First-principles data

PBEsol gives the neutral point defect S_Se in tetragonal S2SeZn3 [I-4m2] (30-atom cell, from the pure elements) a formation energy E_f of -0.35 eV.
PBEsol predicts that the neutral point defect V_Ba (13-fold site) in tetragonal Ba2S [P4/nmm] (24-atom cell, S-rich) has a formation energy E_f of -0.76 eV.
SevenNet-l3i5 (machine-learned potential) predicts that the neutral point defect F_i in tetragonal CdCs2MgP2 [P-4m2] (24-atom cell, from the pure elements) has a formation energy E_f of -3.73 eV.
PET-MAD-S 1.6 (machine-learned potential) gives a neutral Ga-on-Pt antisite in LaPtGaN [P4/nmm] (32-atom cell, from the pure elements) a formation energy E_f of 1.10 eV.
HSE06 predicts that the neutral point defect V_Sr in hexagonal Au4BaSr [P6/mmm] (24-atom cell, from the pure elements) (remark: doubtful: it includes the strain energy of another functional's geometry) has a formation energy E_f of 3.17 eV.
PBEsol predicts that a neutral Al vacancy in Pt2Cu2Al [R-3m] (35-atom cell, from the pure elements) has a formation energy E_f of 1.12 eV.
PET-OMat-S (machine-learned potential) predicts that a neutral Pt interstitial in Y3Pt12Ga [P4/mmm] (32-atom cell, from the pure elements) has a formation energy E_f of 3.28 eV.
r2SCAN gives the neutral point defect Zn_Y (site 3 of 3) in tetragonal GeN8Y6Zn [P-42m] (32-atom cell, from the pure elements) a formation energy E_f of 5.01 eV.
PBEsol gives a neutral Al-on-Nb antisite (5-fold site) in ScAlNb2O8 [Cm] (36-atom cell, from the pure elements) a formation energy E_f of 4.85 eV.
r2SCAN gives the neutral point defect Hg_I (site 4 of 5) in triclinic AgHg2I5 [P1] (32-atom cell, from the pure elements) (remark: doubtful: it includes the strain energy of another functional's geometry) a formation energy E_f of 1.40 eV.
r2SCAN gives a neutral Si vacancy (site 7 of 10) in Sn3GeSi10 [R3m] (42-atom cell, from the pure elements) (remark: doubtful: a label or description may not fit the structure that was computed) a formation energy E_f of 1.41 eV.
r2SCAN predicts that the neutral point defect V_Ru (site 2 of 3) in tetragonal CoRu3Si4Y2 [P-4m2] (30-atom cell, from the pure elements) has a formation energy E_f of 2.49 eV.